formula; system; theory; remark; result
bare Mo(110) surface; one impact of a neutral 25 eV Cl atom, incident along the normal, on a line that passes 0.87 Å from Mo at the top and 0.84 Å from Mo 2.1 Å below the top, slab at 0 K; r2SCAN molecular dynamics; one trajectory, not a mean; "total kinetic energy of the atoms remaining at the end of the 341 fs trajectory 3.89 eV; potential energy change at the end of the simulation (341 fs) 6.63 eV; dissipated energy E_diss from damping that mimics the surrounding solid (end of run, 341 fs) 8.04 eV"
monolayer of MoS2; one impact of a neutral 75 eV Ar atom, incident along the normal, aimed at a point 0.1 Å from the middle of the widest gap between the top atoms, on a line that passes 1.73 Å from S at the top and 1.87 Å from S at the top, slab at 0 K; r2SCAN molecular dynamics; one trajectory, not a mean; "total kinetic energy of the atoms remaining at the end of the 384 fs trajectory 9.02 eV; potential energy change at the end of the simulation (384 fs) 13.15 eV; dissipated energy E_diss from damping that mimics the surrounding solid (end of run, 384 fs) 2.66 eV"
(0001) plane of graphite; one impact of a neutral 14 eV Ar atom, incidence angle 45° from the surface normal, impact parameters 1.90 and 1.47 Å to two top-layer C atoms, slab at 0 K; r2SCAN molecular dynamics; one trajectory, not a mean; "total kinetic energy of the atoms remaining at the end of the 170 fs trajectory 3.90 eV; potential energy change at the end of the simulation (170 fs) 2.66 eV; dissipated energy E_diss from damping that mimics the surrounding solid (end of run, 170 fs) 1.26 eV"
bare Pt(111) surface; one impact of a neutral 6.8 eV Xe atom, incidence angle 45° from the surface normal, impact parameters 1.09 and 1.00 Å to two top-layer Pt atoms, slab at 0 K; r2SCAN molecular dynamics; one trajectory, not a mean; "total kinetic energy of the atoms remaining at the end of the 394 fs trajectory 1.30 eV; potential energy change at the end of the simulation (394 fs) 1.12 eV; dissipated energy E_diss from damping that mimics the surrounding solid (end of run, 394 fs) 0.75 eV"
bare W(110) surface; one impact of a neutral 35 eV Ar atom, incident along the normal, on a line that passes 0.87 Å from W at the top and 0.84 Å from W 2.1 Å below the top, slab at 0 K; r2SCAN molecular dynamics; one trajectory, not a mean; "total kinetic energy of the atoms remaining at the end of the 344 fs trajectory 3.60 eV; potential energy change at the end of the simulation (344 fs) 5.44 eV; dissipated energy E_diss from damping that mimics the surrounding solid (end of run, 344 fs) 5.41 eV"
rearranged form of amorphous Si3N4 with F and NH; one impact of a neutral 50 eV Ar atom, incident along the normal, on a line that passes 1.77 Å from H 0.7 Å above the top and 1.30 Å from N at the top, slab at 0 K; r2SCAN molecular dynamics; "the total energy wasn't well conserved; one trajectory, not a mean; a learned potential made the glass"; "total kinetic energy of the atoms remaining at the end of the 351 fs trajectory 11.31 eV; potential energy change at the end of the simulation (351 fs) 14.08 eV; dissipated energy E_diss from damping that mimics the surrounding solid (end of run, 351 fs) 22.79 eV"
silicon (100) (clean p(2×2) buckled-dimer starting surface, added chlorine coverage 10.2 nm⁻²); one impact of a neutral 25 eV Ar atom, incident along the normal, aimed at a point 0.1 Å from the highest Si atom, on a line that passes 1.85 Å from Cl 1.0 Å above the top and 0.10 Å from Si at the top, slab at 0 K; r2SCAN molecular dynamics; one trajectory, not a mean; "total kinetic energy of the atoms remaining at the end of the 576 fs trajectory 5.60 eV; potential energy change at the end of the simulation (576 fs) 8.53 eV; dissipated energy E_diss from damping that mimics the surrounding solid (end of run, 576 fs) 8.01 eV"
bare Cu(111); one impact of a neutral 5 eV H atom, incident along the normal, on a line that passes 0.71 Å from Cu at the top and 1.90 Å from Cu at the top, slab at 0 K; r2SCAN molecular dynamics; "the total energy wasn't well conserved; the error in the total energy is over a tenth of the energy lost; one trajectory, not a mean; leaves out the loss to the electrons, which may be larger"; "total kinetic energy of the atoms remaining at the end of the 84 fs trajectory 0.15 eV; potential energy change at the end of the simulation (84 fs) 0.18 eV; dissipated energy E_diss from damping that mimics the surrounding solid (end of run, 84 fs) 0.01 eV"
GaN(0001), with three Cl for every four top Ga atoms; one impact of a neutral 25 eV Ne atom, incident along the normal, on a line that passes 1.42 Å from Cl 1.8 Å above the top and 0.16 Å from Ga 0.1 Å below the top, slab at 0 K; r2SCAN molecular dynamics; one trajectory, not a mean; "total kinetic energy of the atoms remaining at the end of the 285 fs trajectory 6.61 eV; potential energy change at the end of the simulation (285 fs) 6.79 eV; dissipated energy E_diss from damping that mimics the surrounding solid (end of run, 285 fs) 2.68 eV"
fluorinated (-111) facet of m-HfO2 carrying 18.3 F per nm²; one impact of a neutral 35 eV Ar atom, incident along the normal, on a line that passes 1.14 Å from F 1.0 Å above the top and 1.30 Å from Hf 0.5 Å below the top, slab at 0 K; r2SCAN molecular dynamics; one trajectory, not a mean; "total kinetic energy of the atoms remaining at the end of the 275 fs trajectory 9.27 eV; potential energy change at the end of the simulation (275 fs) 13.19 eV; dissipated energy E_diss from damping that mimics the surrounding solid (end of run, 275 fs) 8.23 eV"
a-SiO2 (free OH areal density 1.4 nm⁻²); one impact of a neutral 15 eV Ar atom, incident along the normal, aimed at a point 0.1 Å from the highest Si atom, on a line that passes 1.28 Å from O at the top and 1.96 Å from H 0.1 Å above the top, slab at 0 K; r2SCAN molecular dynamics; "one trajectory, not a mean; a learned potential made the glass"; "total kinetic energy of the atoms remaining at the end of the 181 fs trajectory 4.72 eV; potential energy change at the end of the simulation (181 fs) 6.55 eV; dissipated energy E_diss from damping that mimics the surrounding solid (end of run, 181 fs) 1.41 eV"
bare Ge(100), with buckled dimers (p(2×2)); one impact of a neutral 25 eV Ar atom, incident along the normal, on a line that passes 0.78 Å from Ge 3.0 Å below the top and 1.28 Å from Ge 4.4 Å below the top, slab at 0 K; r2SCAN molecular dynamics; one trajectory, not a mean; "total kinetic energy of the atoms remaining at the end of the 228 fs trajectory 4.09 eV; potential energy change at the end of the simulation (228 fs) 12.83 eV; dissipated energy E_diss from damping that mimics the surrounding solid (end of run, 228 fs) 1.68 eV"
bare Ru(0001) surface; one impact of a neutral 5 eV F atom, normally incident on a substrate at 0 K, aimed 0.1 Å off the outermost ruthenium atom, along a line 0.10 Å from top-layer ruthenium and 1.48 Å from ruthenium 2.0 Å beneath the top; r2SCAN molecular dynamics; "the total energy wasn't well conserved; one trajectory, not a mean"; "total kinetic energy of the atoms remaining at the end of the 106 fs trajectory 1.67 eV; potential energy change at the end of the simulation (106 fs) 2.07 eV; dissipated energy E_diss from damping that mimics the surrounding solid (end of run, 106 fs) 0.02 eV"